First-principles data

LuGaYN3 (#44)
functional: DFT (PBE)
longest Y bond length in the first coordination shell: 2.427 angstrom

YInGa4Al2N8 (Pm), -1.2% uniaxial strain along [100]
functional: DFT (PBEsol)
longest Y bond length in the first coordination shell: 2.225 angstrom
mean strain normal to the load axis: 0.356 %

ordered Y3Sc0.5In0.5N4 (#12), +0.75% [001] uniaxial strain
functional: DFT (PBE)
longest Y bond length in the first coordination shell: 2.465 angstrom
mean strain normal to the load axis: -0.163 %

YScGa4N6 (#8), (001) in-plane biaxial strain of +2.4%
functional: DFT (PBE)
longest Y bond length in the first coordination shell: 2.388 angstrom
perpendicular strain ε_⊥ along the (001) normal: -2.263 %